Calculated properties

Task: estimate the r2SCAN+U+rVV10 result for Ni(NH2SO3)2·4H2O (P-1).
Answer: total magnetic moment per atom 0.07 μ_B/atom

Q: What does r2SCAN+rVV10 give for PuOCl4 (I4/m)?
A: The total magnetic moment per atom is 0.00 μ_B/atom.